Calculated properties

LaScAl2O6 (space group I-42m) was studied in revTPSS, where its volume per atom equals 10 Å³ per atom.
Within PBE, TiSi (space group Cmmm) (+0.8% biaxial strain in the (010) plane) is found to have a DOS near E_F (about ±0.2 eV) of 0.548 states/eV per atom, an energy difference ΔE with respect to the unstrained lattice of 0.825 meV atom⁻¹ and a mean biaxial stress (tension positive) of 1.419 GPa.
Within LDA, Zn6GaBi (space group R-3m) is found to have a DOS near E_F (about ±0.2 eV) of 0.350 states/eV per atom.
Within PBE, LaGaSc2O6 (space group R3) (remark: without LO-TO splitting) is found to have a maximum zone-center phonon frequency (no LO-TO splitting) of 637 cm-1.
Within LDA, PbSi7C4Ge4 (space group P3m1) is found to have a DOS near E_F (about ±0.4 eV) of 0.258 states/eV per atom.
Within rev-vdW-DF2, Pt3S4Se2 (space group P-3m1) (-1.5% biaxial strain parallel to (0001)) is found to have a calculated E_g (direct) of 0.613 eV.
SnSi5C3Ge3 (space group P3m1) (-1% strain applied along the [0001] axis) was studied in PBE, where its volume per atom equals 17 Å³ per atom.
Within PBEsol, MgZnSi2O6 (space group R3) (+1% biaxial strain parallel to (10-10)) is found to have a lattice constant c of 13.84 Å, a volumetric mass density of 4.429 g cm⁻³, a mean NN distance of 1.823 Å, a shortest bond length from O to its first coordination sphere of 1.766 Å, a longest O–X distance (X = first-shell neighbor) of 2.025 Å and a strain perpendicular to the (10-10) plane of -0.557 %.
Within PBE, Li2SrFe2 (space group P6_3/mmc) is found to have a total magnetic moment per atom of 1.0 Bohr magnetons per atom.
ordered InSb0.75P0.25 (space group P-43m) was studied in optB88-vdW, where its min. optical phonon freq. at Γ (imag. as negative) equals 36.63 cm-1.
NaMg4LaAs4 (space group P2/m) was studied in HSE06@PBE, where its calculated band gap equals 1.4 eV.
La2NiGeO6 (space group R-3) was studied in PBE+U, where its E_form equals -2.9 eV per atom.
Within GLLB-SC, InGa3Se3S (space group P3m1) (at p = 3 GPa) is found to have a calculated E_g (direct) of 1.351 eV.
Within r²SCAN, LaZn3Si2 (space group P6/mmm) is found to have a calculated band gap of 0.0 eV.
Fe7Pt8Ni (space group Cmmm) (-3% biaxial strain parallel to (001)) was studied in LDA, where its total magnetic moment per atom equals 1.4 Bohr magnetons per atom.
AuAg7InSn (space group Pm) (+0.8% strain applied along the [001] axis) was studied in r²SCAN, where its DOS near E_F (about ±0.2 eV) equals 0.295 states/eV per atom, its energy difference ΔE with respect to the unstrained lattice equals 0.135 meV atom⁻¹ and its σ (uniaxial, tension positive) equals 0.466 GPa.
Within PBE, Pb6SnSe7 (space group I4/mmm) (+1% strain applied along the [001] axis) is found to have a volume per atom of 30 Å³ per atom.
InGaAl2N4 (space group I-42m) (+4.5% [100]/[001] shear strain) was studied in HSE06@PBE, where its calculated band gap equals 2.9 eV.
HfMoN2 (space group P-6m2) was studied in PET-OMat-S (machine-learned potential), where its incompressibility equals 299 GPa.
Within PBEsol, SnGe3S2Se2 (space group Pm) (+2.4% strain applied along the [010] axis) is found to have a m_e* of 0.21 mₑ.
Hg2PI (space group P3m1) was studied in PBEsol, where its volume per atom equals 27 Å³ per atom.
Within SevenNet-0 (machine-learned potential), PbSrSn2O6 (space group P4/mmm) is found to have a min. optical phonon freq. at Γ (imag. as negative) of -92.21 cm-1.
Cu2NiSe3 (space group P-6m2) was studied in AM05, where its largest atomic spin magnetic moment equals 0.001 μ_B.
Within PBE+D3(BJ), LaTeCl (space group P63mc) (remark: doubtful) is found to have a m_e* of 1.27 mₑ.